First-principles data

[PBEsol] C3Cr2Th2 (C2/m): density = 10.16 g/cm3, D(EF) = 0.69 per eV per atom
[HSE06] N2Te3Y4 (C2/m): theoretical smallest direct band-gap energy Eg,dir = 1.87 eV, theoretical band gap including spin-orbit coupling = 1.38 eV